Calculated properties

Task: estimate the r2SCAN+rVV10 result for the reaction Si-F + NH3 → Si-NH2 + HF of one molecule with one Si-F bond in fluorosilicate glass (SiOF) with 7% F (modelled as Si36F8O68) (at one 1.58 Å bond picked for a low transition state, with the attacked Si bonded to F at 1.58, O at 1.60, O at 1.61 and O at 1.62 Å, and the leaving F to Si at 1.58 Å, the 2nd of 2 such, with the molecule beside it, before it reacts) (remark: the glass is a bond-switching model).
Answer: separation between the Si under attack and the departing F 1.62 Å, d(Si–N) between the attacked atom and the N from the molecule 2.02 Å, separation between the incoming molecule's N and the transferred H 1.02 Å and F(leaving)–H(transferred) distance 2.64 Å